Within r2SCAN+rVV10, orthorhombic K2CaZnP2 (Ibam) is found to have an E(VB) − E(VB−1) of 0.22 eV.
Within r2SCAN+rVV10, triclinic CsLaGe2Br8 (P-1) is found to have an E(VB) − E(VB−1) of 0.10 eV.